According to DFT-PBEsol, GaAuCaSr [R3m, rhombohedral] has an elastic tensor component C13 of 14.18 GPa, an elastic tensor component C33 of 20.29 GPa, an elastic tensor component C44 of 7.63 GPa, a polarization-averaged intraband plasma energy of 3.879 eV, a basal-plane Drude plasma energy ħω_p of 4.033 eV and an unscreened plasma frequency along c of 3.551 eV. According to DFT-PBEsol, SrPdSi [P63/mmc] has a ΔHf of -0.67 eV atom⁻¹. At the DFT-HSE06 level, Hf3SiC [Pm-3m, cubic] (remark: without LO-TO splitting) shows a highest optical phonon frequency at Γ of 598 cm⁻¹. At the r2SCAN+D3(BJ)-ATM level, AgLa2LiO2Se2 [P-4m2, tetragonal] shows a low-frequency dielectric constant of 17.4. According to DFT (LDA), Al2YScN4 [P2/m, monoclinic] has a ΔHf of -1.76 eV atom⁻¹. At the optB88-vdW level, Y4AsBiSb2 [Cmmm] (-2.4% biaxial strain in the (001) plane) shows a N(E) within ~0.2 eV of EF of 0.149 states/eV per atom, an energy difference ΔE with respect to the unstrained lattice of 13.95 meV atom⁻¹ and an average in-plane stress (σxx + σyy)/2 (tensile > 0) of -3.297 GPa. At the DFT-r2SCAN level, Ni5SiAs [P4/mmm, tetragonal] (ε_[001] = -1%, uniaxial) shows a lattice parameter a of 3.599 Å, a c lattice constant of 6.246 Å, a calculated density of 8.139 g cm⁻³, a mean nearest-neighbour distance of 2.364 Å, a shortest Ni nearest-neighbour distance of 2.339 Å and a longest Ni–neighbour distance in the first coordination sphere of 2.545 Å. At the DFT-HSE06 level, InScCs2I4Br2 [P-1, triclinic] shows a theoretical band gap Eg of 2.90 eV.